Fe1 Ga2 Mn1 Ni4 (P4/mmm), ε_[001] = +2%, uniaxial by AM05 -> total magnetic moment per atom 0.95 μB per atom
ordered YSi₁.₂₅Ge₀.₇₅ (C2) by r2SCAN+SOC (remark: doubtful: it includes the strain energy of another functional's geometry) -> formation energy -0.56 eV atom⁻¹
Ag2 Br1 Cl1 I4 (Pm) by r2SCAN -> ρ_calc 4.843 g/cc, mean distance to the closest neighbouring atom 2.701 angstrom, lattice parameter a 4.366 angstrom, b-axis lattice constant 12.67 angstrom, lattice constant c 5.349 angstrom, ∠(a, c) of the conventional cell 103.7 deg
NaGaTe2 (P-4m2), -1% biaxial strain in the (001) plane by HSE06 -> lattice parameter a 4.246 angstrom, lattice constant c 7.521 angstrom, ρ_calc 4.261 g/cc, mean distance to the closest neighbouring atom 2.742 angstrom, shortest Te nearest-neighbour distance 2.639 angstrom, longest center-to-vertex distance in the Te coordination polyhedron 2.639 angstrom